Computed values

a-HfO2 with 6.7 OH/nm², etch step *Hf + *OH + HF(g) + NH3(g) → *Hf-F + H2O(g) + NH3(g) (HF turning OH into H2O, with NH3 as the proton's relay), cell area 1.19 nm² by RPBE//r2SCAN+rVV10 (remark: not checked against measurements; a higher saddle may lie on the way; one patch of a glass that a learned potential made; the saddle covers only a later part of the step) → reaction barrier with respect to the path's starting point 0.00 eV, transition state energy with respect to the separated reactants -1.00 eV
a single Cr adatom on Ru(0001), with a full layer of H in fcc hollows by rev-vdW-DF2 (remark: the same calculation in r2SCAN+rVV10 missed its lab check on barriers) → hopping barrier along the easiest diffusion direction 0.259 eV
corundum (Al2O3), Ni_{i}, total magnetic moment 0 μB for q = 0 and 1 μB for q = -1 by HISS (remark: one charge is never the lowest (negative U); from an extrapolated curve; such values missed their lab check) → structural relaxation energy of the q = -1 state from the atomic positions of the q = 0 state 1.77 eV, Huang–Rhys factor on the q = -1 potential energy surface, starting from the q = 0 structure 44
AlH3(N(CH3)3) adsorbed on Al-terminated θ-CuAl2(001) precovered with 3.3 (Cp) per nm², 1.83 nm² cell by RPBE//rev-vdW-DF2 (remark: the same calculation in rev-vdW-DF2 missed its lab check on clean surfaces; the surface itself rearranges; an adsorbed state may be short-lived; the search may have missed a lower arrangement of the layer; the clean surface's cell may differ in width) → adsorption energy difference from the bare surface (positive if weaker) 1.29 eV